Calculated properties

[DFT-LDA] Ca4Sn2S3O5 (Pm): average electron effective mass = 0.30 m_0
[r²SCAN] ordered CuAl0.75Ga0.25O2 (C2/m): average electron effective mass = 0.63 m_0
[WC] KMgSbCl6 (P312): average electron effective mass = 1.27 m_0
[GGA-PBEsol] MgAc2O4 (I4/mmm): average electron effective mass = 0.48 m_0
[r2SCAN+D3(BJ)] CuBSTe (I212121): average electron effective mass = 0.39 m_0
[GGA-PBEsol] ordered LiAl0.5Ga0.5Se2 (Pc): average electron effective mass = 0.27 m_0
[r2SCAN+D3(BJ)] ordered W0.5Mo0.5SeTe (Cm), free-standing 2D crystal, 3-layer-thick film: average electron effective mass = 0.50 m_0
[r²SCAN] Sr2NbSbO7 (Cm) (remark: doubtful): average electron effective mass = 3.17 m_0
[HSE06+D3] HgHI (P1), free-standing 2D crystal, 2-layer-thick film: average electron effective mass = 0.30 m_0
[r2SCAN+D3(BJ)] ordered In0.25Al0.625Ga0.125Te0.5S0.5 (Cm) (remark: doubtful: the gap is so narrow that the bands may be inverted): average electron effective mass = 0.52 m_0
[r2SCAN+D3(BJ)] ZrHf2Se6 (P-31m): average electron effective mass = 0.50 m_0
[HSE06+D3(BJ)] HfSn2S4Se2 (C2/m): average electron effective mass = 0.77 m_0